Compound & Case & Method & Average effective coordination number of Ni & Average bond length of Ni [angstrom] & Average effective coordination number of Hf & Average bond length of Hf [angstrom] & Average effective coordination number of Zr & Average bond length of Zr [angstrom] \\
\hline
polar orthorhombic (Pca21) Hf0.5Zr0.5O2 with Ni on 6.25% of the cation sites and compensating vacancies on 3.12% of the O sites & stress-free, one quasi-random Hf15Zr15Ni2O62 cell & r2SCAN+rVV10 & 4.9 & 2.045 & 6.6 & 2.123 & 6.6 & 2.140 \\